NbKSe2 [P63/mmc], (0001) biaxial strain, ε = -2%
functional: PBEsol
energy relative to the unstrained cell: 8.825 meV/atom
mean in-plane stress, positive in tension: -3.058 GPa

VPtTe4 [P2/m]
functional: LDA
remark: doubtful: it includes the strain energy of another functional's geometry
formation energy: -0.26 eV/atom

CoAl [P63/mmc], spins alternating (0001) planes
functional: PBEsol
volume: 12.0 Å³/atom

In2Ga2SbBi3 [Pm], under biaxial strain of -3.6% in the (001) plane, other dimensions fixed
functional: PBEsol
energy relative to the unstrained cell: 21.81 meV/atom
mean in-plane stress, positive in tension: -3.902 GPa

GaMgNaO3 [C2/c]
functional: r2SCAN
mean distance from the Ga site to its 3 nearest neighbours: 1.782 Å

MoHfSi [F-43m]
functional: PBEsol
density of states within about 0.2 eV of the Fermi level: 0.803 states/eV per atom
mean Fermi velocity: 2.392 10⁵ m/s

beta-CdP2 [P43212]
functional: PBEsol+D3
remark: doubtful: it includes the strain energy of another functional's geometry
formation energy: -0.13 eV/atom

Sn2Cu3Ag3 [R3m]
functional: PET-OMat-S (machine-learned potential)
formation energy: 0.11 eV/atom

HgPbSe2 [R3m]
functional: PBE+D3
hole mass (harmonic mean over directions): 0.467 m_e
shear modulus (Hill average): 4.18 GPa
Young's modulus (Hill average): 11.88 GPa
elastic constant C11: 46.70 GPa
elastic constant C12: 27.70 GPa

Al2LuLaO6 [P-3m1]
functional: r2SCAN
volume: 12.4 Å³/atom

HfSi2C3 [P3m1]
functional: r2SCAN
remark: doubtful: it includes the strain energy of another functional's geometry
formation energy: 0.42 eV/atom

cubic perovskite lead hafnate
functional: PBE
bulk modulus: 166 GPa
experiment: PbHfO3 (orthorhombic perovskite, Pbam): bulk modulus = 142 GPa